Computed values

compound; system; functional; remark; quadrupole coupling C_Q of ¹⁷O [MHz]; field-gradient asymmetry η
low-density amorphous InGaZnO₄ (4.75 g/cm³); "O atom (bonded to 2 In and 2 Zn; 2.83 Å from the defect) at an O vacancy holding one H (charge -1; as H on metal; the missing O was bonded to 1 In and 3 Zn; nearest metals Zn at 1.7 Å, In at 2.0 Å, Zn at 2.3 Å, Zn at 3.1 Å and Zn at 3.2 Å)"; r2SCAN meta-GGA; "such values missed their lab check; a learned potential made the glass; it may ionize in a larger cell; metals trap two of the electrons, and in HSE06 such forms are almost never as stable as charge +1"; 2.83; 0.57